DFT results

compound, case, functional, remark, result
clean Mo(110), "S atom (in C2H5S; bonded to C, and to 3 Mo of the surface) of the adsorbed product of the step EtSH → SEt* + H* (EtSH dissociates at a bond to H), at a coverage of 0.89/nm²", r2SCAN on r2SCAN+rVV10 geometries, the product may have lower forms, Q_Bader of S (ground state) -0.69 e; atoms-in-molecules (AIM) charge on S with the core vacancy present and its charge counted -0.57 e; increase in the adsorbate's Bader electron population with the core hole (an overestimate of the charge transfer) 0.76
oxygen at the coincidence-lattice interface of molybdenum (110) with the nitrogen-terminated (0001) face of WC-type TaN, "solute coverage 1 atom per 1.05 nm², 15:14 coincidence cell, 0.4° rotation, TaN strained 1.4% and -0.7%", PBEsol, "not checked against measurements; an idealized interface, with no sites tried inside the TaN", "solute binding energy at the most stable site relative to an interstitial site in bulk Mo, negative if bound -2.19 eV"
clean (001) surface of C54-TiSi2, "reaction Hf(NO3)4 → HfN3O10* + NO2* (in which further bonds part too), 10 Pa gas pressure, 1.57 nm² cell", transition-state theory on rev-vdW-DF2//r2SCAN+rVV10, "this method missed its lab check on sticking probabilities; a lower, reacted state exists; an upper limit; no saddle was found; the slab has a lower form", log10 of the fraction of impinging molecules that react at 250 °C 0.0
non-crystalline SiO2 with 4.1 surface OH groups per square nanometer, "reaction O-H* + CoCp(CO)2 → O-Co(CO)2* + CpH (CoCp(CO)2 = dicarbonyl(cyclopentadienyl)cobalt), 10 Pa gas pressure, 1.45 nm² cell", transition-state theory on r2SCAN+rVV10, this method missed its lab check on sticking probabilities; a lower path may exist; one patch of a glass that a learned potential made; other bonds change too; the slab has a lower form, "Arrhenius activation energy at 250 °C, relative to the adsorbed state 2.00 eV; log10 A (s⁻¹), reaction from the adsorbed state, 250 °C 13.1; log10 k_fwd (k_fwd in s⁻¹, adsorbed reactant) at 250 °C -6.2; decadic logarithm of the reverse reaction rate constant, k in s⁻¹, at 250 °C 6.6; log10 of the fraction of impinging molecules that react at 250 °C -15.4"
tellurantimony (Sb2Te3), "C interstitial defect (C_i), optimal growth conditions for doping, C at 0 eV on a chemical-potential scale where the pure element is 0", r2SCAN+rVV10 with HSE06 band edges + a hydrogenic model with r2SCAN's band mass, an unsure finite-size correction; a lower state may be missing; not checked against measurements, formation energy in the 0 charge state with the Fermi level at the valence band maximum 3.79 eV; formation energy in the -1 charge state with the Fermi level at the valence band maximum 3.79 eV
Cl-covered Si(001)-2×1, "band of the antisymmetric Si-Cl stretch of Cl bonded to Si (2 modes per cell) at the reacting site after the step SiCl2(g) + Cl* → SiCl3* (at a surface Ge atom next to Ge), 2.4 nm² cell", r2SCAN+rVV10, the product may have lower forms, "min. harmonic freq. in the band 583 cm^-1; position of the band's highest-lying mode in the harmonic approximation 597 cm^-1; vibrational wavenumber (harmonic, probing field normal to the surface) 583 cm^-1; harmonic IR band position for light polarized parallel to the surface 592 cm^-1"
gaseous CHFCN, -, ωB97M-V//ωB97X-D3(BJ), not checked against measurements, AIE 9.80 eV
InGaZnO4 in a low-density amorphous state at 4.75 g/cm³, "O atom (bonded to 2 In, 1 Ga and 1 Zn; 1.92 Å from the defect) at interstitial H (charge +1; as a hydroxyl; nearest metals Zn at 2.3 Å, Zn at 2.4 Å, In at 2.6 Å, Zn at 2.7 Å and Ga at 2.9 Å)", LAK on r2SCAN geometries, such values missed their lab check; a learned potential made the glass, ¹⁷O QCC (C_Q) 3.12 MHz
wurtzite Al0.83Sc0.17N doped with 16.7% Lu on the cation sites, "zero stress, single Al32Sc8Lu8N48 SQS, monodomain state", r²SCAN, not checked against measurements, elastic constant C11 293 GPa; elastic constant C12 142 GPa; elastic constant C13 127 GPa; elastic constant C33 225 GPa; elastic constant C44 96 GPa
a single Ru adatom on Ru(0001) under 3% of biaxial compression, -, r2SCAN+rVV10, functionals disagree on its spin, "distance to the closest Ru atom at the energetically most favorable site 2.42 angstrom; height above the topmost atom of the clean surface at the most stable adsorption site 1.88 angstrom; Bader charge at the lowest-energy site 0.04 e; abs(m_s) of the adatom from Hirshfeld partitioning, lowest-energy adsorption site 1.69 Bohr magnetons; hcp−fcc hollow-site energy difference -0.265 eV"
4H-SiC, "Si vacancy (V_Si), 4H polytype, charge -3, spin 1/2, on the quasi-cubic site of Si, about Cs symmetry, nucleus: C with 4 Si at 1.88 to 1.90 Å, 2.99 Å from the atom with the most spin, mean of 2 alike", DD-PBE0 on HSE06 geometries, -, ¹³C isotropic hyperfine parameter a_iso 4.17 MHz; anisotropic ¹³C HFC A_aniso (A∥ = A_iso + 2A_aniso) 1.31 MHz; site spin magnetisation (Voronoi-cell integration) 0.009 electrons
aqueous cleavage of the Si-Si bond of SiF-Si under the dimer of a nine-atom cage cut from Si(100) and capped with H (a cluster model of silicon) by water, "+3 explicit H2O, pure H2O, direct, no adduct", B3LYP-D4/C-PCM, this method missed its lab check; a structure keeps a stray imaginary mode; the vibrations don't confirm a saddle; a lower path may exist, Gibbs free energy at 25 °C of the upper point relative to the lower point (points taken from the ωB97M-V barrier) 110.6 kJ mol⁻¹